Compound  Space group  Theory  Net magnetic moment [μB/atom]
ZnSb2  Pna2_1, #33  r²SCAN+rVV10  0.00
AlInTe3  P6_1, #169  r²SCAN  0.00
LuLaPbS4  Pnma, #62  r²SCAN  0.00
Th2PtC2  I4/mmm  GGA-PBE  0.00
Ba2NaO  Cmme, #67  r²SCAN+rVV10  0.00
CoFeAs  P-62m, #189  r²SCAN  0.00
TiCs2S3  I4mm, #107  r²SCAN  0.00
La3AgSiSe7  P63  r²SCAN+rVV10  0.00
Sn8GaGe  I-4, #82  r²SCAN  0.00
SrCaSi  Pnma  r²SCAN  0.00
NaBe2(BO3)F2  Cc  r²SCAN+rVV10  0.00
SrKAs  P4/nmm, #129  r²SCAN+rVV10  0.00
ordered Zr0.5Ti1.5SnC  P3m1, #156  r²SCAN  0.00
Au2SrKSb2  P-3m1, #164  r²SCAN+rVV10  0.00
CsRhSe2O8  P-3, #147  r²SCAN+rVV10  0.00
ordered Na0.5Li0.5F  R3m, #160  r²SCAN+rVV10  0.00
Zr2BP  R-3m, #166  r²SCAN  0.00
WSnO3F2  P1, #1  r²SCAN  0.00
Li3IrPd2  P-6m2  GGA-PBEsol  0.00
CaLi2PH  P4/mmm, #123  r²SCAN  0.00
TaScC2  I4_1/amd, #141  r²SCAN  0.00
Bi2OS2  C2/m  r²SCAN+D4  0.00
AlO(OH)  Cmc21  r²SCAN+D4  0.00
YSi3  I4/mmm, #139  r²SCAN  0.00
GaAcBaSi3  P3m1, #156  r²SCAN  0.00
Fe3CuO6  C2/m, #12  r²SCAN+U  1.30
AlAuTh  P-62m, #189  r²SCAN  0.00
TiO5Se  Pnma, #62  r²SCAN+rVV10  0.00
Cu2Pd3Sr  P6/mmm, #191  GGA-PBEsol  0.00
SnK2F6  P4_2/mnm, #136  r²SCAN  0.00
Ba2BeTiO5  Imm2  r²SCAN  0.00
MgLi2SiS4  Pnma, #62  r²SCAN  0.00